We ran r2SCAN on r2SCAN+rVV10 geometries on a surface Hf atom (bonded to 6 O, and to N of the adsorbate; 1.8 Å below the adsorbate-free surface's top heavy atom; one of 2 alike) beside the adsorbed product of the step O-H* + ZrCp(NMe2)3 → O-Zr(C5H5)(NMe2)2* + HNMe2 on hydroxylated monoclinic HfO2(-111), with 2.3 terminal OH and 2.3 bridging OH per nm² (coverage 0.76 per nm²) (remark: the product may have lower forms) and found that its Bader charge of Hf (ground state) is 2.64 e, its Bader charge of Hf (with the core hole, counting its charge) is 2.76 e and its range of the initial-state Hf 4f7/2 shifts over the like atoms (highest less lowest) is 0.12 eV.
When the (S_N–Li_Ga) defect complex in GaN (total magnetic moment 1 μB for q = 0 and 0 μB for q = -1) is calculated with DD-r2SCAN (remark: the carrier changes its orbital on the way; such barriers missed their lab check, and real ones can be far lower), the classical capture barrier from the configuration-coordinate curves (electron capture at charge 0) is 1.06 eV, the Marcus capture barrier (electron capture at charge 0) is 1.31 eV and the Marcus capture barrier (hole capture at charge -1) is 0.05 eV.
We ran transition-state theory on r2SCAN+rVV10 on the etch step (*Ge)3Ge(OH) + H2O(g) + NH3(g) → (*Ge)2Ge(OH)2 + *GeH + NH3(g) (H2O breaking the Ge-Ge back bond, with NH3 as the proton's relay) on H-terminated Ge(111) (one H per surface Ge atom) (1.25 nm² slab model) (remark: this method missed its lab check on barriers) and found that its log10 of the rate constant of crossing the barrier in s⁻¹ (from the adsorbed state, 25 °C) is -27.5, its log10 of the rate constant of crossing the barrier in s⁻¹ (from the adsorbed state, 250 °C) is -10.9 and its log10 of the rate constant of crossing the barrier in s⁻¹ (from the adsorbed state, 600 °C) is -2.0.
We ran r2SCAN on r2SCAN+rVV10 geometries on a surface O atom (bonded to H and Si, and to Ta of the adsorbate; donating an H bond to O; 0.1 Å below the adsorbate-free surface's top heavy atom) beside the adsorbed product of the step O-TaCl4* + NH3 → O-TaCl3(NH2)* + HCl (earlier: TaCl5 binds at O-H and loses Cl as HCl) on (101) surface of α-cristobalite SiO2 with a single-silanol density of 4.9 nm⁻² (coverage 0.61 × 10¹⁴ cm⁻²) (remark: the product may have lower forms) and found that its Bader charge of O (ground state) is -1.48 e and its Bader charge of O (with the core hole, counting its charge) is -0.91 e.
When the reaction Ir(EtCp)(cod)* → Ir(cyclo[C(CHCH3)CHCHCHCH])(cod)* + H* on Ir(211) precovered with 5.5 H per nm² (1.82 nm² cell, cod: 1,5-cyclooctadiene) is calculated with r2SCAN+rVV10//rev-vdW-DF2 (remark: the same calculation in rev-vdW-DF2 missed its lab check on clean surfaces' barriers; any barrier to entering the layer is left out), the energy of the transition state relative to the gas-phase reactant is -3.09 eV.
When Gd_Mo in rhombohedral MoS2 (growth conditions chosen to minimise the dopant's formation energy, chemical potentials of -6.14 eV (Gd) and -2.97 eV (Mo) referenced to the elements) is calculated with r2SCAN+rVV10 with HSE06 band edges (remark: an unsure finite-size correction; the guest's 4f shell is frozen; not checked against measurements), the formation energy with Fermi level at valence band top (charge -3) is 6.62 eV.
We ran HSE06 on r2SCAN geometries on an O atom (bonded to 4 Zn; 3.97 Å from the defect) at an O vacancy (charge 0; the missing O was bonded to 4 Zn; nearest metals Zn at 1.3 Å, Zn at 1.7 Å, Zn at 1.8 Å, Zn at 2.9 Å and Zn at 3.5 Å) in amorphous Ga-Zn-O with Ga:Zn = 1:5 (remark: such values missed their lab check; a learned potential made the glass) and found that its quadrupole coupling C_Q of ¹⁷O is -2.40 MHz.
When the aqueous reaction H5FO9Si6 (SMILES F[Si]12O[SiH]3O[SiH]4O[SiH](O3)O[SiH](O[SiH](O4)O1)O2) + H2O → H7FO10Si6 (SMILES O[SiH]1O[SiH]2O[SiH](O1)O[SiH]1O[SiH](O2)O[Si](O)(F)O1) (un-ionized molecules at 1 M in pure water, without explicit solvation) is calculated with ωB97M-V/C-PCM//B3LYP-D4 (remark: checked against only a few measurements), the Gibbs energy of reaction at 25 °C is 10.0 kJ/mol.
We ran HSE06 on Na_C in diamond (C) (charge -1, spin 1, about C2v symmetry, nucleus: C with 4 C at 1.52 to 1.55 Å, 2.25 Å from the atom with the most spin, mean of 4 alike) and found that its isotropic ¹³C hyperfine coupling a is 20.6 MHz, its axial ¹³C hyperfine coupling b (A∥ = a + 2b) is 2.37 MHz, its net spin on the atom (in its Voronoi cell) is 0.038 electrons, its net s spin on the atom (in its PAW sphere) is 0.006 electrons and its net p spin on the atom (in its PAW sphere) is 0.021 electrons.
When B-segregated Ru(0001)/wz-AlN(000-1) coincidence interface, N-terminated (interfacial solute density of one atom per 0.76 nm², 4:3 surface cells in coincidence at 30°, AlN side strained by 0.5% and 0.5%) is calculated with PBEsol (remark: the same calculation in r2SCAN missed its lab check; an idealized interface, with no sites tried inside the AlN; includes a transfer of charge that parted faces wouldn't have), the Rice-Wang change in the work of separation per solute atom (negative if embrittling) (solute on the AlN fracture surface) is -4.49 eV.
We ran HSE06 on the (S_C–Be_Si) defect complex in 4H-SiC (4H polytype, charge +1, spin 1/2, on the hexagonal site of Si and the quasi-cubic site of C, about C1 symmetry, nucleus: S with 1 Be at 2.09 Å and 3 Si at 2.17 to 2.19 Å, part of the defect, 3.08 Å from the atom with the most spin) (remark: the isotropic part lacks core polarization) and found that its isotropic ³³S hyperfine coupling a is 4.49 MHz and its axial ³³S hyperfine coupling b (A∥ = a + 2b) is 3.20 MHz.
We ran r2SCAN on an extra silver atom in CH2-bridged organosilicate glass (SiCOH) with a CH2 bridge fraction of 0.25 (Fermi energy at midgap) (remark: not checked against measurements; the glass is a bond-switching model) and found that its most stable charge state is 1 e.
When a Ga atom (with a share of the trapped electrons; neighbours O at 1.87, 1.89 and 1.96 Å; nearest metal Ga at 2.49 Å; 1.41 Å from the defect) at an O vacancy (charge 0; the missing O was bonded to 2 Ga; nearest metals Ga at 1.4 Å, Ga at 1.6 Å, Ga at 2.7 Å, Ga at 3.6 Å and Ga at 3.6 Å) in amorphous Ga2O3 is calculated with LAK ΔSCF on r2SCAN geometries (remark: not checked against measurements; a learned potential made the glass), the core-level Ga 2p binding-energy shift (relative to its element's mean in the defect-free film) is -0.10 eV.
When F migration by the interstitial mechanism in Au (Fm-3m) is calculated with PBEsol on rescaled r2SCAN geometries (remark: not checked against measurements), the migration barrier for diffusion in three dimensions (without zero-point energy) is 0.39 eV and the migration barrier for diffusion in three dimensions (with zero-point energy from r2SCAN) is 0.38 eV.
When F on O's site next to Y on Zr's site in monoclinic ZrO2 (P21/c) (charge +1, spin 1/2, on the O site with 3 Zr at a mean 2.09 Å, about C1 symmetry, nucleus: O with 2 Zr at 2.16 to 2.18 Å and 1 Y at 2.40 Å, with the most spin) is calculated with DD-PBE0 on HSE06 geometries, the isotropic ¹⁷O hyperfine coupling a is -39.9 MHz, the axial ¹⁷O hyperfine coupling b (A∥ = a + 2b) is -115 MHz, the quadrupole coupling eQVzz/h of ¹⁷O is -13.9 MHz and the net spin on the atom (in its Voronoi cell) is 0.776 electrons.
We ran PBEsol on HSE06 geometries on the (Zr_Al–F_O) defect complex in sapphire (Al2O3) (charge -1, spin 1/2, about C1 symmetry, nucleus: O with 3 Al at 1.81 to 1.98 Å and 1 Zr at 2.15 Å, 2.15 Å from the atom with the most spin) and found that its isotropic ¹⁷O hyperfine coupling a is -3.90 MHz, its axial ¹⁷O hyperfine coupling b (A∥ = a + 2b) is -5.88 MHz, its quadrupole coupling eQVzz/h of ¹⁷O is 2.68 MHz and its net spin on the atom (in its Voronoi cell) is 0.050 electrons.
We ran B3LYP-D4/C-PCM on the In(OH)2(H2O)-AsH2 cluster (model for InAs) at the second transition state of aqueous In-As bond cleavage by acid hydrolysis with H3O⁺ (6 further explicit waters, etchant at 1 mol/L, hydrolysis; at this point: In-As breaks) (remark: the vibrations don't confirm a saddle) and found that its In-As distance (bond to the leaving group) is 3.297 Å and its magnitude of the imaginary frequency is 27 cm-1.
When P at the fcc Cu Σ27(115)[1-10] symmetric tilt grain boundary (solute on the Cu site 0.7 Å away from the interface plane, boundary area of 1.00 nm² per solute atom) is calculated with r2SCAN (remark: this method missed its lab check), the segregation energy from a substitutional site in bulk Cu (negative if bound) is -0.27 eV.
When Zr(CH3O)(MeCp)2(CH2) adsorbed on Al-terminated D023-ZrAl3(110) is calculated with optB88-vdW//rev-vdW-DF2 (remark: the same calculation in rev-vdW-DF2 missed its lab check), the formation energy (against Zr(s), CH4(g), H2O(g) and H2(g)) is 9.08 eV.
When the reaction Co(tmeda)Cl2* → Co(CH3N(CH2)CH2CH2N(CH3)CH3)Cl2* + H* on Co/Si-terminated CoSi(100) precovered with 2.6 N(CH3)2 per nm² (1.56 nm² cell, tmeda: tetramethylethylenediamine) is calculated with optB88-vdW//rev-vdW-DF2 (remark: the same calculation in rev-vdW-DF2 missed its lab check on clean surfaces' barriers; the barrier may be far too high, as the path may not begin at the reactant's lowest pose; any barrier to entering the layer is left out), the energy of the transition state relative to the gas-phase reactant is -0.65 eV.
When missing O atom with 2 H atoms added, near the boundary of amorphous HfO2 on amorphous InGa3Zn2O8 (0.7 Å into the a-InGa3Zn2O8 from interface 1) is calculated with HSE06 (remark: one site in one model; one charge is only metastable; the glass itself may hold the carrier; the passivant doesn't stay bonded at the defect; includes a wider rearrangement of the stack; this method missed its lab check), the transition level above valence band of amorphous InGa3Zn2O8 (+4/+2) is 3.04 eV.
We ran r2SCAN+rVV10//rev-vdW-DF2 on solid Os(C9H12)(C6H10)(CO) (C9H12 has SMILES C1=CC2CC=CC(C1)C2, C6H10 has SMILES C=C(C)C(=C)C) (hypothetical P-1 molecular crystal with 2 formula units in the primitive cell, packing taken from the Ru analog) (remark: the same calculation in rev-vdW-DF2 missed its lab check on differences between like compounds; melting and decomposition are ignored) and found that its log10 of the vapor pressure in Pa (25 °C) is -3.8, its log10 of the vapor pressure in Pa (75 °C) is -1.0, its log10 of the vapor pressure in Pa (125 °C) is 1.1, its log10 of the vapor pressure in Pa (175 °C) is 2.8 and its sublimation temperature at a vapor pressure of 1 Torr is 427 K.
We ran HISS on silicon dangling bond with two Si neighbors and one O neighbor, near the interface between Si(001) and Al2O3 (0.6 Å into the Si from interface 2, the lower (001) face of Si against Al2O3, total charge 0, reaction: Si• + NH3 → Si-NH2 + H) (remark: one path at one site in one model; the bonds that change differ from those named; the released atom ends up bonded, not free; not checked against measurements) and found that its reverse barrier is 1.15 eV.
When the gas-phase dissociative ionization e⁻ + RuH(hfac)(CO)2 → RuH(CO)2 + hfac⁺ (rearranged) + 2 e⁻ (hfac: hexafluoroacetylacetonato) is calculated with B2GP-PLYP-D3(BJ)//ωB97X-D3(BJ) (remark: not checked against measurements), the thermochemical threshold energy at 0 K is 15.12 eV.
When an ordered alloy with Al substituting for 1 of 8 Ga atoms in GaAs (F-43m) (charge-neutral Ga7AlAs8 cell with F-43m symmetry, sheared on the (111) plane in the [11-2] direction, remaining stresses relaxed to zero) is calculated with HSE06 on r2SCAN geometries (remark: on a coarse k-mesh that may miss the band edges), the band gap (from the highest filled to the lowest empty level, so zero if the guest adds carriers, at r2SCAN's highest stress) is 0.00 eV.
When neutral Si–N hydrolysis of Si(NH2)3-NH2 (Si3N4 cluster model) in water (extra explicit H2O: 6, medium: pure water, mechanism: associative) is calculated with ωB97M-V/SMD//B3LYP-D4 (remark: this method missed its lab check), the electronic energy of the reactant complex relative to the separated reactants is -50.5 kJ/mol, the electronic energy of the first transition state relative to the separated reactants (Si-O forms) is 21.0 kJ/mol, the electronic energy of the first intermediate relative to the separated reactants (adduct) is -79.8 kJ/mol, the electronic energy of the second intermediate relative to the separated reactants (adduct) is -79.2 kJ/mol, the electronic energy of the second transition state relative to the separated reactants (Si-N breaks) is -63.8 kJ/mol and the electronic energy of the product complex relative to the separated reactants is -129.4 kJ/mol.
We ran rev-vdW-DF2 on oxygen-assisted abstraction HCOOH* + O* → HCOO* + OH* on Ru(0001) precovered with 5.9 O per nm² (lateral cell area: 1.02 nm²) and found that its O-H distance in the transition state (breaking bond) is 1.27 Å, its H-O distance in the transition state (forming bond) is 1.17 Å, its magnitude of the transition state's imaginary frequency (rigid slab) is 696 cm-1, its net Bader charge on the adsorbate in the transition state is -0.92 e and its zero-point correction to the forward barrier is -0.13 eV.
We ran HSE06+rVV10 on r2SCAN+rVV10 geometries on one magnesium atom on an unsupported 1H-WSe2 monolayer with two neighbouring columns of selenium removed (landing site, 77 atoms in the sheet supercell) and found that its highest filled level relative to the vacuum (on the atom's side) is -5.30 eV and its lowest empty level relative to the vacuum (on the atom's side) is -4.12 eV.
When the gas-phase reaction between WOF4 and SiH3 yielding WOF3 and SiH3F by abstraction is calculated with ωB97X-D3(BJ), the Si-F distance (new bond in the second product) is 1.61 Å, the Si-F Mayer bond order (new bond in the second product) is 1.06 and the Hirshfeld charge on the Si in the second product is 0.43 e.
When a C atom (bonded to H, 2 C and Co; one of 5 alike) of intact adsorbed CoCp(CO)2 on clean C54 TiSi2(001) surface (coverage 0.64 × 10¹⁴ cm⁻²) is calculated with r2SCAN ΔSCF on r2SCAN+rVV10 geometries (remark: not checked against measurements; the thin slab distorts; the surface is metastable, as it has a lower form; at best metastable, as a reacted form is lower; a bond of the surface opens), the initial-state part of the C 1s shift (relative to C bonded to H, 2 C and Co in gaseous CoCp(CO)2, after adding the adsorbate-free surface's work function) is -0.08 eV.
When an O atom (bonded to 4 Ga at 1.95 to 2.12 Å) in amorphous In-Ga-O with In:Ga = 1:2 (quenched structure 5, no defects) is calculated with HSE06 on r2SCAN geometries (remark: such values missed their lab check; a learned potential made the glass; the sign means little, as η is near 1), the quadrupole coupling C_Q of ¹⁷O is -2.91 MHz.
When Al(CH3CH(CH2)CH3)3 adsorbed on Al-terminated NiAl(100) is calculated with RPBE//rev-vdW-DF2 (remark: the same calculation in rev-vdW-DF2 missed its lab check; some starts fell apart, so it may be short-lived), the adsorption energy (negative if bound) is 0.15 eV and the formation energy (against Al(s), CH4(g) and H2(g)) is 9.80 eV.